DFT results

MgSiO3 with an amorphous structure, reaction Mg-O + HCl → Mg-Cl + H-O of one molecule with one Mg-O bond, after reaction at a representative 1.92 Å Mg–O bond, attacked Mg with 6 O neighbours, leaving O with 1 Si and 2 Mg at 127°, 128° to the bond by r²SCAN+rVV10 (remark: a learned potential made the glass; other bonds change too; the molecule falls apart with no barrier) → distance of the departing oxygen atom from the attacked magnesium atom 2.87 angstrom, distance from the molecule-derived Cl to the attacked Mg site 2.37 angstrom, d(Cl_molecule–H_transferred) 3.00 angstrom, internuclear distance r from the migrating H to the leaving-group O 0.99 angstrom